Simulation summary

LDA gives C10H12Br2CuN4O2 in P-1 (1 GPa) a maximum local spin moment of 0.443 Bohr magnetons. r2SCAN predicts that Rb2FeF5 in P4/mmm (under uniaxial strain of +1.5% in the [001] direction) has a maximum local spin moment of 4.220 Bohr magnetons, an E_strained − E_unstrained of 1.068 meV/atom and a uniaxial stress σ (positive in tension) of 1.349 GPa. Measurements on unstrained Rb2FeF5 (Pnma) find an ordered moment of 3.5 μB (for Fe, extrapolated to 0 K). r2SCAN predicts that IrPt4Ag3 in P3m1 (remark: doubtful) has a maximum local spin moment of 0.622 Bohr magnetons. PBEsol gives KGeVCl6 in C2 (+−+− spin arrangement) a maximum local spin moment of 1.903 Bohr magnetons and a relative energy (FM start = 0) of 96.83 meV per V atom.